DFT results

Crystal & Symmetry & Theory & Result \\
\hline
AgGe2SbTe4 & Cmmm & r²SCAN+rVV10 & localized surface plasmon resonance quality factor −ε1/ε2 at 633 nm 0.26; reflectance at 633 nm 72 %; visible light transmission (VLT) at 10 nm film thickness 7 %; polarization contrast in reflectance at 633 nm 2 points; average interband ε2 from 800 to 2500 nm 60.4; volume-normalized absorption cross-section of a small spherical particle in water, averaged over λ = 700–1350 nm 1.6 μm² per μm³ \\
sulphotsumoite (Bi3Te2S) & - & r²SCAN+rVV10 & localized surface plasmon resonance quality factor −ε1/ε2 at 633 nm 0.00; reflectance at 633 nm 60 % \\
rhombohedral Bi2 I1 Se1 & R-3m, No. 166 & r2SCAN meta-GGA & localized surface plasmon resonance quality factor −ε1/ε2 at 633 nm 0.00; reflectance at 633 nm 40 %; visible light transmission (VLT) at 10 nm film thickness 32 % \\
monoclinic As4 Cd3 Rb2 Sn1 & Cm, No. 8 & r²SCAN+rVV10 & localized surface plasmon resonance quality factor −ε1/ε2 at 633 nm 0.00; reflectance at 633 nm 30 %; visible light transmission (VLT) at 10 nm film thickness 55 %; polarization contrast in reflectance at 633 nm 4 points \\